Tl5Se2I (I4/mcm): theory against experiment

Formation energy: measured: -345.3 kJ/mol, or -0.4473 eV/atom (formation enthalpy, 298 K, EMF) | calculated: GGA-PBE -0.452 eV/atom; r2SCAN+rVV10 -0.513 eV/atom; HSE06+D3 -0.455 eV/atom